{"formula": "Ca2Ni3AlSi4", "sg": "#115", "case": "mercury substitutional on aluminum (Hg_Al), 1 out of 4", "xc": "PBEsol", "electronic DOS in a window of about ±0.4 eV centered on the Fermi energy [states/eV per atom]": 0.406}
{"formula": "SrCaMo2O8", "sg": "I-4", "xc": "LDA", "ΘD (elastic) [K]": 396.2}
{"formula": "CrMo3B4", "sg": "#8", "xc": "PBEsol", "formation enthalpy [eV per atom]": -0.53}
{"formula": "InAl5P4Sb2", "sg": "P3m1", "case": "Sn substituting for Al (site 1 of 5), 1 in 15", "xc": "HSE06", "electronic DOS in a window of about ±0.4 eV centered on the Fermi energy [states/eV per atom]": 0.082}
{"formula": "Pb4Sn2S3Te3", "sg": "P3m1", "case": "neutral Sn vacancy (next to 6 Te), 48-atom cell", "xc": "HSE06", "calculated max. energy gap near EF [eV]": 0.701, "calculated energy of the lowest unoccupied state relative to the highest occupied state [eV]": 0.000}
{"formula": "PtNiF2 (11-20) surface", "sg": "#166", "case": "d_slab = 8.4 Å", "xc": "r2SCAN", "surface energy [J m-2]": 0.69}
{"formula": "TaTiW4Re8", "sg": "#38", "xc": "PBEsol", "formation enthalpy [eV per atom]": 0.02}
{"formula": "CaPuO4", "sg": "R-3m", "case": "(11-20) surface, 7.7 Å film", "xc": "PBEsol+U", "maximum local spin moment [μB]": 2.730}
{"formula": "NiCu (001) surface", "sg": "#12", "case": "d_slab = 8.5 Å", "xc": "PBEsol", "total magnetic moment per atom [μB/atom]": 0.14}
{"formula": "ZrAu2Al (10-10) surface", "sg": "#194", "case": "d_slab = 3.8 Å", "xc": "MS-B86bl", "remark": "doubtful: it includes the strain energy of another functional's geometry", "surface energy [J m-2]": 1.82}
{"formula": "Ca3Sn (10-11) surface", "sg": "#176", "case": "d_slab = 12.4 Å", "xc": "r2SCAN", "surface energy [J m-2]": 0.82}
{"formula": "WRu2Si", "case": "(110) surface slab, roughly 8 angstroms thick, using the ordered phase's crystallographic axes", "xc": "LDA", "work function φ [eV]": 4.96}
{"formula": "MgAg6Bi", "sg": "#187", "case": "neutral vacant silver site (Va_Ag) (site 1 of 2), 24-atom supercell", "xc": "HSEsol", "electronic DOS in a window of about ±0.4 eV centered on the Fermi energy [states/eV per atom]": 0.298}
{"formula": "In3Ga4P4As3", "sg": "#160", "case": "neutral vacant gallium site (Va_Ga) (next to 4 As), 42-atom supercell", "xc": "OFR2", "remark": "doubtful: the moment doesn't fit the electron count, so bands are partly filled on this k-mesh", "net spin magnetisation per cell [μB]": 0.556, "maximum local spin moment [μB]": 0.063}
{"formula": "Fe8Pt (100) surface", "sg": "#139", "case": "d_slab = 8.6 Å", "xc": "PBEsol", "electronic DOS in a window of about ±0.2 eV centered on the Fermi energy [states/eV per atom]": 1.111, "spin polarization near EF [%]": -33.04, "maximum local spin moment [μB]": 2.939}
{"formula": "Ti3NbGe5Si3", "sg": "#3", "case": "copper substitutional on germanium (Cu_Ge) (next to 4 Ge, 1 Nb, 5 Si and 4 Ti), 1 out of 15", "xc": "PBEsol", "energy of substitution [eV]": 0.98}
{"formula": "Zr5Te4 (001) surface", "sg": "#87", "case": "d_slab = 7.6 Å", "xc": "r2SCAN", "surface energy [J m-2]": 1.18}
{"formula": "CsBiSTe", "sg": "#160", "case": "neutral vacant sulfur site (Va_S), 28 atoms per supercell, pure elements as reference", "xc": "PET-MAD-S 1.6+D3(BJ) (machine-learned potential)", "formation enthalpy [eV]": 2.90}
{"formula": "V12Ga3Sn", "sg": "Pmmm", "case": "neutral Ga vacancy (site 1 of 2), 32-atom cell, from the pure elements", "xc": "HSE06", "remark": "doubtful: it includes the strain energy of another functional's geometry", "formation enthalpy [eV]": 3.92}
{"formula": "Ba2NiTe4O10Cl2", "sg": "#2", "case": "neutral vacant oxygen site (Va_O) (site 1 of 5), 38-atom supercell", "xc": "HSE06", "calculated max. energy gap near EF [eV]": 3.098, "calculated energy of the lowest unoccupied state relative to the highest occupied state [eV]": 3.098, "net spin magnetisation per cell [μB]": 4, "maximum local spin moment [μB]": 1.724}
{"formula": "LaPdAuSn2 (100) surface", "sg": "#129", "case": "d_slab = 6.9 Å", "xc": "PBEsol", "electronic DOS in a window of about ±0.2 eV centered on the Fermi energy [states/eV per atom]": 0.807}
{"formula": "Al4Zr2C5", "sg": "#12", "case": "scandium substitutional on zirconium (Sc_Zr), 1 out of 6", "xc": "PBEsol", "remark": "doubtful: it relaxed to a cell whose proportions differ from the given one's by over 8%", "electronic DOS in a window of about ±0.4 eV centered on the Fermi energy [states/eV per atom]": 0.181}
{"formula": "ramsdellite-type TiO2", "xc": "revM06", "calculated max. energy gap near EF [eV]": 6.263, "calculated energy of the lowest unoccupied state relative to the highest occupied state [eV]": 6.263, "experimental value": "TiO2 (anatase, I41/amd): band gap = 3.2 eV (bulk)"}
{"formula": "Cs2In2As2O (010) surface", "sg": "#12", "case": "d_slab = 10.8 Å", "xc": "PBEsol", "ionization potential [eV]": 3.87}
{"formula": "Li9BiSb2 (001) surface", "sg": "#71", "case": "d_slab = 6.9 Å", "xc": "HISS+SOC", "calculated band gap [eV]": 0.84}
{"formula": "In3Ga3As4Sb2", "sg": "Pm", "case": "Se substituting for As (site 4 of 4), 1 in 8", "xc": "HSE06", "remark": "doubtful", "energy of substitution [eV]": 0.23}
{"formula": "MnBiS2Br (100) surface", "sg": "#12", "case": "d_slab = 18.7 Å", "xc": "r2SCAN", "remark": "not the ground state", "total magnetic moment per atom [μB/atom]": 1.00}
{"formula": "filled skutterudite BaPt4Ge12", "case": "silver substitutional on platinum (Ag_Pt), 1 out of 8", "xc": "r2SCAN", "lattice parameter a [Å]": 8.744, "average nearest-neighbor distance at the 6-coordinate dopant site [Å]": 2.654, "volume change per atom [%]": 0.862}
{"formula": "orthorhombic MgSiN2", "sg": "#33", "case": "iridium substitutional on magnesium (Ir_Mg), 1 out of 8", "xc": "r2SCAN+rVV10", "net spin magnetisation per cell [μB]": 1, "maximum local spin moment [μB]": 0.483}
{"formula": "Pd6AuZn2 (010) surface", "sg": "#69", "case": "d_slab = 10.9 Å", "xc": "HSE06", "work function φ [eV]": 4.87}
{"formula": "LiSn3BiTe5", "case": "(11-20) surface slab, roughly 9 angstroms thick, using the ordered phase's crystallographic axes", "xc": "r2SCAN", "conduction band minimum below the vacuum level [eV]": 3.96}
{"formula": "RbSrCl2Br", "sg": "#127", "xc": "PBEsol", "remark": "doubtful", "directional harmonic mean hole mass ⟨1/mh*⟩⁻¹ [m₀]": 1.640}